Within DFT-r2SCAN, a neutral Ge(i) center in Sn3GeO8 in Cm, no. 8 (36-atom simulation cell) (remark: doubtful: a label or description may not fit the structure that was computed) is found to have a largest shift of a host atom of 3.598 Å.
Pb substituting for Al in LaAg3Al2 in P6/mmm (1 in 12) was studied in DFT-r2SCAN, where its substitution energy equals 0.90 eV.